Q: What does PBE+D3(BJ) give for PbSnBi2 (space group R3m) (lattice parameters set to PbSnSb2 values)?
A: The mean nearest-neighbor separation is 2.948 Å and the mean radius of the first coordination shell around the bismuth site is 2.971 Å.

Task: estimate the PBE result for CuBiS2 (space group I-42d) (on the lattice of CuInS2).
Answer: mean nearest-neighbor separation 2.334 Å and mean Bi-site bond distance (CN = 4) 2.655 Å

Q: What does r2SCAN give for La4BiSb3 (space group Pm-3m) (-2.25% strain along the [001] axis, no transverse cell relaxation)?
A: The mean nearest-neighbor separation is 3.219 Å, the shortest Bi–neighbor distance in the first coordination shell is 3.219 Å and the maximum first-shell bond length around bismuth is 3.293 Å.

Task: estimate the LDA result for KLaO2 (space group R-3m) ((10-10)-plane biaxial strain: +3.6%, cell clamped out of plane).
Answer: mean nearest-neighbor separation 2.539 Å, shortest K–neighbor distance in the first coordination shell 2.875 Å and maximum first-shell bond length around potassium 2.929 Å